crystal, symmetry, method, result
TaNb₆Pd, I4/mmm, DFT-r2SCAN, total DOS at the Fermi energy calculated with SOC 0.74 per eV per atom
scandium fluoride (ScF₃), R3̄c, DFT-HSE06, theoretical min. direct gap 8.90 eV; theoretical Eg (with SOC) 8.88 eV